## Mn3FeB3C (Pm, monoclinic), (001)-plane biaxial strain: +1.6%
HSE06 results
remark: doubtful: it relaxed to a cell whose proportions differ from the given one's by over 8%
DOS within ~0.2 eV of EF: 0.224 states/eV per atom
spin polarisation of the electronic states near the Fermi level: -13.65 %
largest local spin magnetic moment μ_spin: 3.484 μ_B
energy difference ΔE with respect to the unstrained lattice: 5.455 meV per atom
average in-plane normal stress (+ tensile, − compressive): 6.097 GPa

## NbCoCu4 (F-43m, cubic), (001)-plane biaxial strain: +1.5%
HSEsol results
remark: doubtful: the average over energy may be far from the value at the Fermi level itself, and can even change the other way
DOS within ~0.2 eV of EF: 0.164 states/eV per atom